Computed values

We ran ωB97M-V/SMD//B3LYP-D4 on aqueous Ga(OH)2(H2O)-OIn(OH)2(H2O) (before any attack on the bond shown by the dash) and found that its Wiberg index of the scissile Ga–O bond to the leaving group is 0.48, its net atomic charge of the gallium centre from intrinsic atomic orbitals is 1.39 e, its IAO atomic charge on the departing O atom is -0.87 e, its orbital energy of the HOMO is -10.788 eV and its LUMO level (possibly a diffuse orbital) is -0.016 eV.